DFT results

CsZnAlSe$_3$ (space group Pm) by DFT-r2SCAN -> formation energy from the elements -1.12 eV per atom
SrIrSi (space group P2$_1$3) by DFT-r2SCAN -> formation energy from the elements -0.79 eV per atom